First-principles data

YInO3 (P63cm) | DFT (r2SCAN) | energy of cohesion 5.87 eV/atom
beta-cadmium diphosphide | DFT (r2SCAN) | energy of cohesion 2.82 eV/atom
C15 ZrV2 (Fd-3m) | DFT (r2SCAN) | energy of cohesion 4.94 eV/atom
SrGeO3 (Pm-3m) | r2SCAN+rVV10 | energy of cohesion 5.44 eV/atom
L21 Ni2NbSn | DFT (r2SCAN) | energy of cohesion 4.95 eV/atom
barium magnesium fluoride (Cmc2_1, no. 36) | r2SCAN+rVV10 | energy of cohesion 5.33 eV/atom
sodium lutetium sulfide (R-3m, no. 166) | DFT (r2SCAN) | energy of cohesion 4.93 eV/atom
anduoite (ruthenium diarsenide) | r2SCAN+rVV10 | energy of cohesion 4.74 eV/atom
spinel cadmium indate (Fd-3m, no. 227) | DFT (r2SCAN) | energy of cohesion 4.16 eV/atom
zabuyelite (lithium carbonate) (C2/c, no. 15), with r2SCAN cell and atomic positions | AFQMC | energy of cohesion 5.23 eV/atom
Cr2(SO4)3 (R-3) | r2SCAN+rVV10 | energy of cohesion 4.76 eV/atom
TiMn2 (P63/mmc) | r2SCAN+rVV10 | energy of cohesion 4.09 eV/atom